Computed values

r²SCAN predicts that the (105) surface of Fe2CoRhPd (space group I4mm) has an E$_{surf}$ of 2.1 J/m2.